r²SCAN gives Ti-doped polar orthorhombic ZrO2 (Pca2₁) with Ti on 6.25% of cation sites ((001)-oriented film at -2% epitaxial strain, biaxial, one Zr30Ti2O64 special quasirandom structure, uniform switching in which polar layers become spacers and vice versa) (remark: not checked against measurements) a ΔEsw (switching barrier) of 44.7 meV per formula unit, an energy of the polarization-reversed state with respect to the starting state, for a fixed dopant arrangement of 0.0 meV per formula unit and a ½ΔP on switching, c-axis component of 59.1 μC cm⁻². HSE06 gives P21/c HfO2 with 12.5% of the cations replaced by La, charge-balanced by O vacancies at 3.12% site concentration (zero stress, one Hf28La4O62 special quasirandom structure (SQS)) (remark: not checked against measurements) an average high-frequency dielectric constant ε∞ of 4.20. HSE06 ΔSCF on r²SCAN geometries gives an O atom (neighbours Ga at 1.98 Å (which has 5 O), In at 2.13 Å (5 O), Ga at 2.14 Å (6 O), In at 2.22 Å (6 O)) in amorphous In-Ga mixed oxide with a molar In-to-Ga ratio of 1:2 (defect-free, melt-quenched sample 2) (remark: not checked against measurements; a learned potential made the glass) an O 1s core-level binding energy shift relative to the O average in the defect-free film of -0.01 eV. BEEF-vdW on rescaled rev-vdW-DF2 geometries predicts that N in place of one Ti atom 4.5 Å below the Si-terminated C49-TiSi2(021) surface (axes a < c < b, N relaxes off the site) (remark: the same calculation in rev-vdW-DF2 missed its lab check on pure metals; the real surface would probably be partly covered by its own adatoms) has a ΔE_sub (N from NH3(g) − 3/2 H2(g), Ti to Ti(s)) of 3.97 eV. HSE06 ΔSCF on r²SCAN geometries gives the Sn_{Zn}-H_{i} complex in wurtzite ZnO (charge +1, atom: Zn with 4 O at 1.94 to 2.03 Å, 2.3 Å from the defect) (remark: such values missed their lab check, which had only other elements) a ΔEB(Zn 2p) relative to the perfect crystal of 0.68 eV. rev-vdW-DF2 gives solid C12H24Si3 (SMILES C[Si](C)(C)C#C[Si](C)(C)C#C[Si](C)(C)C) (molecular crystal, space group Fdd2, 2 formula units per primitive cell) (remark: this method missed its lab check on differences between like compounds; this functional's sublimation energies depend on the pseudopotentials) a magnitude of the static lattice energy (vibrations neglected) of 115.6 kJ/mol, an enthalpy of sublimation at 298 K, estimated as the static sublimation energy minus 2RT of 110.6 kJ/mol, a static sublimation energy without molecular relaxation of 119.1 kJ/mol and a negative of the intramolecular strain energy in the crystal of -3.5 kJ/mol. r²SCAN-D4//ωB97X-D3(BJ) predicts that the gas-phase conversion of AlF3 to Al(NH2NH)F2 via protonolysis by N2H4 with release of HF has a heat of reaction ΔH at 298 K of 62.7 kJ/mol. r²SCAN gives an O atom (bonded to 1 Ga and 2 Zn; 3.01 Å from the defect) at an O vacancy (charge +2; the missing O was bonded to 3 Ga; nearest metals Ga at 2.3 Å, Ga at 2.6 Å, Ga at 2.8 Å, Ga at 2.8 Å and Zn at 2.9 Å) in a-InGaZnO (In:Ga:Zn = 1:3:2) (remark: such values missed their lab check; a learned potential made the glass) an electric quadrupole coupling constant C_Q of the O-17 nucleus of 5.70 MHz and a quadrupolar asymmetry parameter ηQ of 0.54. r²SCAN+rVV10 predicts that NH3 on clean monoclinic WO3(001) (intact molecule, surface coverage 0.92 nm^-2) has a total Bader charge summed over the adsorbate atoms, net of nuclear charge of 0.13 e and a vacuum energy level shift on adsorption of -0.61 eV. HISS gives Cl_O in amorphous In-Ga-Zn-O (In:Ga:Zn = 10:1:1) (mean over sites, Fermi level at the conduction band minimum, against ½Cl2 and ½O2) (remark: a learned potential made the glass; not checked against measurements; some sites trap no further electrons) an E^f (q = +1) of 1.77 eV. r²SCAN gives Nb5Pd4As4 [I4/m] (r2SCAN structure) a mean Fermi velocity vF of 3.12 ×10⁵ m/s. r²SCAN + T-matrix and Boltzmann transport predicts that the O vacancy in rock-salt MgO (q = +2, no scattering by free electrons or holes) (remark: this method missed its lab check on dopants that give free carriers; the defect's scattering is probably a little low; a lower structure may have been missed; this charge state may not be the stable one) has a defect concentration for a 10% reduction in lattice thermal conductivity at room temperature of 3.7e+19 cm^-3 and a defect concentration for a 50% reduction in lattice thermal conductivity at room temperature of 5.6e+20 cm^-3. TASK predicts that interstitial H near the interface of HfO2/SiO2 on Si(110) (2.7 Å into the amorphous SiO2 from interface 4, the lower (110) face of Si against SiO2, bonded to 1 O at charge +1, bonded to 1 H at charge -1) (remark: one site in one model; a metastable level in HSE06; the defect moves or rebonds away from this site; the same calculation in HSE06 missed its lab check) has an ε(0/-1) − E_VBM, Si of 0.56 eV. DD-PBE0 on r²SCAN geometries predicts that one extra Ru atom in 7% F fluorosilicate glass (SiOF) (q = +1, EF = Eg/2 above the VBM, average of the lowest-energy sites of all cells) (remark: not checked against measurements; the glass is a bond-switching model) has an incorporation energy relative to an isolated Ru atom of -1.99 eV. r²SCAN ΔSCF on r²SCAN+rVV10 geometries predicts that a C atom (in C10H9Ru; bonded to 2 C and Ru, and to 3 Co of the surface) of reacted RuCp2 (split into C10H9Ru (on Co) and H (on Co)) on uncovered (0001) face of cobalt (at a coverage of 1.19/nm²) (remark: not checked against measurements; other products may be lower) has a C 1s XPS chemical shift vs. C bonded to H, 2 C and Ru in RuCp2 vapor with the work function of the adsorbate-free surface added of -0.89 eV, an initial-state part of the C 1s shift (relative to C bonded to H, 2 C and Ru in gaseous RuCp2, after adding the adsorbate-free surface's work function) of 1.79 eV and a final-state (screening) part of the C 1s shift (relative to C bonded to H, 2 C and Ru in gaseous RuCp2, after adding the adsorbate-free surface's work function) of -2.68 eV. PBE0-D3(BJ)//ωB97X-D3(BJ) predicts that electron-impact ion-pair formation from gas-phase SnF4(PH3) producing SnF4⁻ and PH3⁺ (remark: not checked against measurements) has a thermochemical threshold Eth(0 K) of 7.84 eV. RPBE on r²SCAN geometries gives the midpoint of the slip by 1/3[1-100] on (0001) in a random hcp Ru0.917Pt0.083 alloy (without segregation) (remark: not checked against measurements) an E_GSF of 793 mJ/m². HSE06 on r²SCAN geometries gives an In atom (bonded to 6 O at 2.05 to 2.34 Å) in InGaZnO4 (amorphous, low density, 5.53 g/cm³) (defect-free, melt-quenched sample 5) (remark: such values missed their lab check, which had only other elements; a learned potential made the glass) a ¹¹⁵In NMR quadrupolar coupling parameter C_Q of 147 MHz. LAK ΔSCF on r²SCAN geometries predicts that a Zn atom (neighbours O at 1.86, 1.86 and 2.01 Å; nearest metal In at 3.02 Å; 2.51 Å from the defect) at an O vacancy (charge +2; the missing O was bonded to 3 In and 1 Zn; nearest metals In at 2.4 Å, In at 2.4 Å, In at 2.5 Å, Zn at 2.5 Å and Zn at 3.2 Å) in amorphous In-Ga-Zn oxide (In:Ga:Zn = 4:1:1) (remark: not checked against measurements; a learned potential made the glass; without the cell's charged background, about 0.2 eV higher per unit of positive charge) has a Zn 2p core-level binding energy shift relative to the Zn average in the defect-free film of 0.36 eV. HSE06 gives interstitial O near the interface of amorphous Al2O3 on amorphous InGa3Zn2O8 (0.9 Å into the amorphous InGa3Zn2O8 from interface 2, bonded to 1 Al + 1 In + 1 O at charge +2, bonded to 1 Ga + 1 In + 1 Zn at charge -2) (remark: one site in one model; shallow levels aren't counted; includes a wider rearrangement of the stack; the defect moves or rebonds away from this site; its depth differs with its charge) a q(EF = E_VBM), a-InGa3Zn2O8 of 2 e and an equilibrium defect charge in the n-type limit, EF = EC of amorphous InGa3Zn2O8 of -2 e. a collision-limit estimate on PBE0-D3(BJ) predicts that the gas-phase reaction Lu(OEt)3 → Lu(OEt)2 + OEt (remark: not checked against measurements) has a common logarithm of an upper bound on the high-pressure-limit rate constant in s⁻¹ at 200 °C of -28.0, a common logarithm of an upper bound on the high-pressure-limit rate constant in s⁻¹ at 300 °C of -19.9 and a common logarithm of an upper bound on the high-pressure-limit rate constant in s⁻¹ at 400 °C of -14.2. HSE06-D3(BJ)//r²SCAN+rVV10 predicts that the reaction SiH3Cl(g) → SiH2Cl* + H* (dissociative adsorption) at two neighbouring rebonded atoms at a step's foot (bare Si and bare Si) on bare Si(001)-(2×1) surface with rebonded SB steps (lateral cell area of 4.73 nm²) (remark: r2SCAN+rVV10 missed its lab check on barriers; a structure isn't fully relaxed; the steps were kept buckled, though a level form with spins is lower in some methods) has an energy barrier of the reverse step of 2.07 eV. PBE0-D3(BJ)//ωB97X-D3(BJ) predicts that the gas-phase dissociation InMe3(NH3) → InMe3 + NH3 (remark: not checked against measurements) has a dissociation energy at 0 K of 0.61 eV. r²SCAN predicts that a Ga atom (bonded to 4 O; 2.68 Å from the defect) at an O vacancy holding one H (charge +1; as H on metal; the missing O was bonded to 3 Ga; nearest metals Ga at 1.7 Å, Ga at 2.0 Å, Ga at 2.7 Å, Zn at 3.2 Å and Zn at 3.2 Å) in amorphous Ga-Zn mixed oxide with a molar Ga-to-Zn ratio of 1:1 (remark: not checked against measurements; a learned potential made the glass; without the cell's charged background, about 0.2 eV higher per unit of positive charge; with the core hole its sign may differ) has an initial-state Ga 1s core-level binding energy shift relative to the Ga average in the defect-free film of 0.03 eV and an initial-state ΔBE(Ga 1s) vs. the same atom without the defect of -0.15 eV. r²SCAN predicts that an In atom (neighbours O at 2.14, 2.15, 2.21, 2.24, 2.28 and 2.31 Å; nearest metal Zn at 3.14 Å; 2.59 Å from the defect) at interstitial H (charge +1; as a hydroxyl; nearest metals Zn at 2.5 Å, In at 2.6 Å, In at 2.6 Å, Zn at 2.6 Å and Zn at 2.9 Å) in amorphous In-Zn oxide (In:Zn = 1:1) (remark: not checked against measurements; a learned potential made the glass; includes a lasting rearrangement of the glass; without the cell's charged background, about 0.2 eV higher per unit of positive charge; with the core hole its sign may differ) has an initial-state In 1s core-level binding energy shift relative to the In average in the defect-free film of 0.34 eV and an initial-state ΔBE(In 1s) vs. the same atom without the defect of 0.13 eV. RPBE gives vacancy-mediated Ir self-diffusion in fcc Ir (path: a nearest-neighbour hop) a barrier height for migration of 2.50 eV. RPBE//r²SCAN+rVV10 predicts that the etch step *TiF2 + *F → TiF3(g) (the Ti is an adatom, and takes F from the terrace) on Ti(0001) whose terrace holds 0.8 F atoms per nm² (A = 1.19 nm² per surface cell) (remark: not checked against measurements; its electronic state is in doubt; r2SCAN+rVV10's magnetism here may be an artefact) has an activation energy of 0.61 eV and a reverse barrier height referenced to an intermediate of -0.07 eV. r²SCAN+rVV10 predicts that one N2 molecule in SiO2 in non-crystalline form (at one cell's limiting aperture, a ring window of 7 Si and 7 O atoms, centered 2.08 Å from the closest atom of the undeformed glass, nearest contact N–O 2.65 Å) (remark: a learned potential made the glass) has a jump length across the barrier of 5.2 angstrom, a net displacement of the most displaced host atom in the barrier-crossing event of 0.3 angstrom, an Em of that single hop from its higher-energy site (coarser settings) of 0.70 eV and a hopping barrier for that one jump from its deeper minimum, using coarser settings of 0.89 eV. B2GP-PLYP-D3(BJ)//ωB97X-D3(BJ) gives the gas-phase dissociative ionization e⁻ + AlMe(NEt2) → Al(NEt2) + CH3⁺ + 2 e⁻ (remark: not checked against measurements) a thermochemical threshold Eth(0 K) of 11.43 eV. r²SCAN+rVV10 gives pyridine adsorbed on bare GaAs(110) (intact molecule, surface coverage 0.74 nm^-2) (remark: this method missed its lab check) an adsorbate binding energy Eb (more negative = stronger binding) of -1.39 eV. ωB97X-D3(BJ) predicts that the transition state of the gas-phase protolysis Al(CH3)3 + HI → Al(CH3)2I + CH4 (singlet path) has a r_H–C (forming bond) of 1.75 angstrom and a MBO of the forming H–C bond of 0.16. r²SCAN predicts that slip by 1/3[-12-10] on (10-10) in Os [P63/mmc] (under 2% compressive biaxial strain in the plane) (remark: not checked against measurements) has an unstable stacking fault energy γ_usf with relaxation only normal to the slip plane of 1373 mJ/m², a position of the unstable stacking fault as a fraction of the slip vector (normal relaxation only) of 0.38 and an ideal shear strength (atoms relaxed only normal to the slip plane) of 22.30 GPa.